Within DD-r2SCANH, AlSCl (C2/m) is found to have a computed energy band gap of 6.20 eV.
Sn5C3Ge2 (I-4m2) was studied in DFT (r2SCAN), where its computed energy band gap equals 0.00 eV.
MgAu₂Al (Fm-3m) was studied in AM05, where its computed energy band gap equals 0.00 eV.
Zr₂PdAu (Fm-3m) was studied in rSCAN, where its computed energy band gap equals 0.00 eV.
Within WC, TaVSi₂As₂ (P4mm) is found to have a computed energy band gap of 0.00 eV.
Within r2SCAN0, Au₃NbTe₄ (P-43m) (-3% biaxial strain in the (110) plane) is found to have a computed energy band gap of 2.21 eV.
Within hybrid DFT (HSE06), Na₂SrSbH (P4/mmm) is found to have a computed energy band gap of 0.85 eV.
Within DFT (r2SCAN), MgSnAs₂ (Pna2₁) (on the lattice of MgGeAs2) is found to have a computed energy band gap of 1.46 eV.
Within hybrid DFT (HSE06), Mo₃Rh₂Pt (P4/mmm) is found to have a computed energy band gap of 0.00 eV.
Au₂InGaSe₂Te₂ (C2) was studied in DFT (r2SCAN), where its computed energy band gap equals 0.30 eV.
Within hybrid DFT (HSE06), NbPt₆Ga (P4/mmm) is found to have a computed energy band gap of 0.00 eV.
Within evGW0@r2SCAN, Ag2InGaBr4I4 (P1) is found to have a computed energy band gap of 4.40 eV.
AgAl₇ (Cmmm) (on the lattice of CuAl7) was studied in hybrid DFT (HSE06), where its computed energy band gap equals 0.00 eV.
Within LC-ωPBE+SOC, TlAsSe₂ (R3m) is found to have a computed energy band gap of 4.75 eV.
Within hybrid DFT (HSE06), Ba₂SrCaO₄ (P2/m) (+5.4% shear strain between [100] and [010]) is found to have a computed energy band gap of 3.57 eV.
Within vdW-DF3-opt2, WPtNi₂ (I-4m2) is found to have a computed energy band gap of 0.00 eV.
CsKRb₂Li₄Te₄ (I4mm) (-1.5% biaxial strain in the (001) plane) was studied in hybrid DFT (HSE06), where its computed energy band gap equals 3.08 eV.
Within DFT (PBEsol), SrPd₂As₂ (I4/mmm) (on the lattice of SrCo2As2) is found to have a computed energy band gap of 0.00 eV. Measurements on unstrained SrPd2As2 (ThCr2Si2 type, collapsed tetragonal, I4/mmm) find a band gap of 0 eV (a metal, no gap).
Sn3Pb2Si3 (P3m1) (+1% biaxial strain in the (10-10) plane) was studied in PBEsol+D3(BJ), where its computed energy band gap equals 0.00 eV.
Pt₂GaSi (P4/mmm) was studied in MS2, where its computed energy band gap equals 0.00 eV.
ZnMoN₂ (P6₃/mmc) was studied in DFT (r2SCAN), where its computed energy band gap equals 0.46 eV.
Within AM05, SnPbGe₃Si₃ (Pm) is found to have a computed energy band gap of 0.00 eV.
Zr₂Ti₂CN (Cmmm) was studied in OFR2, where its computed energy band gap equals 0.00 eV.
CrAu₂ (Fmmm) was studied in MS-B86bl, where its computed energy band gap equals 0.00 eV.